Formula & Symmetry & System & Theory & Remark & Result & measured \\
\hline
GeSi$_{5}$ & #9 & $\mathrm{V_{Si}}^{0}$ center (site 2 of 5), calculated in a cell of 72 atoms & LDA & doubtful & total magnetization of the cell 0.500 μB; maximum local spin moment 0.069 μB & - \\
Ti5Ru & P63/mmc & (10-10) surface, 9.4 Å film & PBEsol+DMFT & - & maximum long-time d-shell magnetic moment in the paramagnetic phase 0.281 μB; largest instantaneous d-shell magnetic moment 1.696 μB; ratio of the quasiparticle effective mass to the band mass 1.209 & - \\
zinc-blende Si$_{0.5}$Ge$_{0.5}$ & - & $\mathrm{Re_{Si}}$ center, 1/27 substitution & TASK & - & computed largest energy gap near the Fermi level 0.295 eV; computed HOMO-LUMO gap 0.000 eV & Si0.5Ge0.5 (alloy, amorphous): optical gap = 1.43 eV (film, hydrogenated a-Si,Ge:H, about 50 at.% Ge, magnetron sputtered, Tauc plot) \\
C$_{4}$Ta$_{3}$Ti$_{5}$ & #8 & $\mathrm{V_{C}}^{0}$ center (next to 1 Ta and 5 Ti), 24 atoms per supercell, pure elements as reference & r2SCAN+SOC & - & formation energy 2.97 eV & - \\
FeIr$_{4}$Ru & #47 & (110)-oriented surface, 4.4 Å thick film & PBEsol & - & computed energy band gap 0.00 eV & - \\
GaVZn$_{2}$ & #123 & $\mathrm{Zn_{V}}^{0}$ center, 32 atoms per supercell, pure elements as reference & r2SCAN & - & formation energy 1.93 eV & - \\
ordered Cs$_{1.5}$K$_{0.5}$S & #115 & $\mathrm{V_{Cs}}^{0}$ center (site 1 of 3), 24 atoms per supercell, pure elements as reference & LDA & doubtful: it includes the strain energy of another functional's geometry & formation energy 2.73 eV & - \\
B$_{6}$CaCr$_{2}$ & #71 & $\mathrm{N_{i}}^{0}$ center, calculated in a cell of 27 atoms & r2SCAN+rVV10 & - & DOS within ~0.4 eV of E$_{F}$ 0.404 states/eV per atom & - \\
MoO$_{2}$Rb$_{2}$S$_{2}$ & #15 & (001)-oriented surface, 12.7 Å thick film & sX-LDA & - & valence band maximum below the vacuum level 6.28 eV & - \\
Cr$_{8}$Mn$_{3}$Si$_{5}$ & #221 & - & MACE-MPA-0 (machine-learned potential) & - & bulk modulus K 141 GPa & - \\
rutile SnO2 & P42/mnm & - & HSE06 & - & computed energy band gap 2.90 eV & band gap = 3.6 eV (n-type) \\
CoPt2Ge4 & C2/m & (110) surface, 9.5 Å film & r2SCAN & - & E$_{vac}$ − E$_{F}$ 4.67 eV & - \\
L12 AuCu$_{3}$ & #221 & - & GAM & - & DOS within ~0.4 eV of E$_{F}$ 0.287 states/eV per atom & - \\
CaCoMnGe2 & I-4m2 & - & WC & doubtful: it includes the strain energy of another functional's geometry & formation energy from the elements -0.43 eV/atom & - \\
WCr3 & Fm-3m & (110) surface, 8.2 Å film & PET-OMat-S (machine-learned potential) & - & specific surface energy 3.17 J m⁻² & - \\
CuSTeY & #14 & (010)-oriented surface, 7.4 Å thick film & HISS+SOC & - & valence band maximum below the vacuum level 5.64 eV & - \\